Computed values

Formula	Functional	Specific interface energy γi [J/m2]
N-terminated diamond (110)/IrSn interface	r²SCAN	6.03